{"compound": "HfTi2GeO8", "space_group": "Cmmm", "method": "r²SCAN", "shear modulus (Hill average) [GPa]": 122.2, "Young's modulus (Hill average) [GPa]": 312.6, "Poisson's ratio (Hill average)": 0.279, "longitudinal speed of sound in a polycrystal [km/s]": 8.038, "transverse speed of sound in a polycrystal [km/s]": 4.452}
{"compound": "Zn2In2GaGe", "space_group": "No. 1", "system": "ε_biax = +0.8% in the (001) plane", "method": "HSE", "calculated band gap [eV]": 0.00}
{"compound": "YbBO3", "space_group": "R-3c", "method": "HSEsol", "remark": "4f levels left out", "calculated band gap [eV]": 7.05}
{"compound": "Pd4NiAgIn6", "space_group": "No. 139", "method": "SevenNet-0 (machine-learned potential)", "volume [Å³/atom]": 18.1}
{"compound": "TiMo2Si3Ge3", "space_group": "No. 5", "system": "+1.2% strain applied along the [010] axis", "method": "PET-OMAD-S (machine-learned potential)", "energy relative to the unstrained cell [meV/atom]": 1.669, "uniaxial stress, positive in tension [GPa]": 3.088}
{"compound": "BaYMn4P4", "space_group": "No. 123", "system": "pressurized to 3 GPa", "method": "GGA-PBEsol", "volume [Å³/atom]": 15.5}
{"compound": "AuCu2Sn4", "space_group": "No. 12", "method": "GGA-PBEsol", "lowest optical phonon at the zone centre (negative if imaginary) [cm⁻¹]": 55.19}
{"compound": "WCo2Ni", "space_group": "No. 123", "method": "r²SCAN", "lattice constant a [Å]": 3.625, "lattice constant c [Å]": 3.470, "density [g/cm³]": 13.13, "mean distance to the nearest neighbour [Å]": 2.509, "shortest distance from Ni to its first shell of neighbours [Å]": 2.509, "longest distance from Ni to its first shell of neighbours [Å]": 2.563}
{"compound": "LiCuGa2Te4", "space_group": "No. 121", "method": "r²SCAN", "formation energy [eV/atom]": -0.52}
{"compound": "CsRb2MnO4", "space_group": "No. 121", "method": "LDA", "remark": "doubtful: it includes the strain energy of another functional's geometry", "formation energy [eV/atom]": -1.87}
{"compound": "Ir3Rh3Pt2Al8", "space_group": "No. 42", "system": "Fmm2 ordered phase, 71% dissimilar pairs", "method": "LDA+SOC", "remark": "doubtful: it includes the strain energy of another functional's geometry", "formation energy [eV/atom]": -0.98}
{"compound": "Y5LiIn4", "space_group": "No. 123", "method": "PET-OMat-S (machine-learned potential)", "elastic constant C44 [GPa]": 41.54, "Poisson's ratio (Hill average)": 0.317, "longitudinal speed of sound in a polycrystal [km/s]": 3.690, "transverse speed of sound in a polycrystal [km/s]": 1.911, "elastic Debye temperature [K]": 214.1}
{"compound": "ordered SnZnSe0.5Te1.5", "space_group": "No. 65", "method": "PET-OMAD-S (machine-learned potential)", "lowest optical phonon at the zone centre (negative if imaginary) [cm⁻¹]": -69.12}
{"compound": "Ge2Bi2Se5", "system": "nanosheet", "method": "HSE", "remark": "doubtful", "hole mass (harmonic mean over directions) [m_e]": 1.030}
{"compound": "Zr3TeSeS4", "system": "nanosheet", "method": "r²SCAN", "mean distance to the nearest neighbour [Å]": 2.619, "height between the outermost atoms [Å]": 3.478, "lattice constant a [Å]": 6.524, "lattice constant b [Å]": 11.28, "mean distance from the Zr site to its 6 nearest neighbours [Å]": 2.649}
{"compound": "ZnHfO3", "space_group": "No. 161", "method": "GGA-PBEsol", "shear modulus (Hill average) [GPa]": 79.19, "Young's modulus (Hill average) [GPa]": 208.4, "elastic constant C11 [GPa]": 314.2, "elastic constant C12 [GPa]": 153.6, "elastic constant C13 [GPa]": 128.8}
{"compound": "ordered WPbS2.5Se1.5", "space_group": "No. 156", "system": "pressurized to 1 GPa", "method": "r²SCAN+rVV10", "volume [Å³/atom]": 21.7}
{"compound": "CsPrS2", "space_group": "No. 166", "system": "pressurized to 1 GPa", "method": "GGA-PBEsol", "remark": "doubtful", "density of states within about 0.2 eV of the Fermi level [states/eV per atom]": 1.609}
{"compound": "ordered In0.625Al0.375P0.125Sb0.875", "space_group": "No. 25", "system": "constrained to the Ga5Al3PSb7 lattice", "method": "r²SCAN", "calculated band gap [eV]": 0.68}
{"compound": "Mn3Pt4Ni", "space_group": "No. 65", "system": "+3.6% strain applied along the [100] axis", "method": "GGA-PBEsol", "density of states within about 0.4 eV of the Fermi level [states/eV per atom]": 0.886, "largest spin moment on one atom [μB]": 3.507, "uniaxial stress, positive in tension [GPa]": 7.174}
{"compound": "CBrAs", "space_group": "No. 160", "system": "ε_biax = -1% in the (0001) plane", "method": "r²SCAN+D3(BJ)", "remark": "doubtful", "electron effective mass [m_e]": 1.09}
{"compound": "MoOs3", "space_group": "Pmmn", "system": "-0.75% biaxial strain in the (100) plane", "method": "r²SCAN", "density of states within about 0.2 eV of the Fermi level [states/eV per atom]": 0.755, "energy relative to the unstrained cell [meV/atom]": 4.034, "mean in-plane stress, positive in tension [GPa]": -6.098}
{"compound": "ordered Hf3.5Zr0.5CN", "space_group": "No. 25", "method": "r²SCAN", "density of states within about 0.4 eV of the Fermi level [states/eV per atom]": 0.443}
{"compound": "Ba2Pd3O5", "space_group": "No. 65", "method": "GGA-PBEsol", "formation energy [eV/atom]": -1.38}
{"compound": "W3Co2Al3", "space_group": "No. 189", "system": "ε_biax = +2.4% in the (11-20) plane", "method": "HSE", "density of states within about 0.2 eV of the Fermi level [states/eV per atom]": 0.391, "energy relative to the unstrained cell [meV/atom]": 16.89, "mean in-plane stress, positive in tension [GPa]": 8.124}
{"compound": "RbPbCl3", "space_group": "R-3c", "method": "r²SCAN+SOC", "electron effective mass [m_e]": 0.33}
{"compound": "CrFe4Rh", "space_group": "No. 216", "system": "(001) plane strained biaxially by +2.25%, remaining dimensions unchanged", "method": "GGA-PBEsol", "remark": "doubtful", "energy relative to the unstrained cell [meV/atom]": 15.22, "mean in-plane stress, positive in tension [GPa]": 8.986}
{"compound": "InGa5Te3Se3", "space_group": "No. 8", "system": "(001) plane strained biaxially by +1%, remaining dimensions unchanged", "method": "rev-vdW-DF2", "hole mass (harmonic mean over directions) [m_e]": 0.281}
{"compound": "brookite titanium dioxide", "space_group": "No. 61", "system": "+1.5% [100] uniaxial strain, lateral dimensions fixed", "method": "r²SCAN", "hole mass (harmonic mean over directions) [m_e]": 1.575, "energy relative to the unstrained cell [meV/atom]": 2.074, "uniaxial stress, positive in tension [GPa]": 4.697, "measured": "unstrained TiO2 (anatase, I41/amd): hole mass 0.8 m_e"}
{"compound": "InGa2Al3As6", "space_group": "No. 146", "method": "GFN1-xTB (tight binding)", "volume [Å³/atom]": 22.9}
{"compound": "Cu4Sn", "space_group": "No. 166", "method": "r²SCAN", "lowest optical phonon at the zone centre (negative if imaginary) [cm⁻¹]": 51.65}
{"compound": "ordered SnPbSe0.5Te1.5", "space_group": "No. 156", "method": "vdW-DF-C09", "remark": "doubtful: it includes the strain energy of another functional's geometry", "formation energy [eV/atom]": -0.17}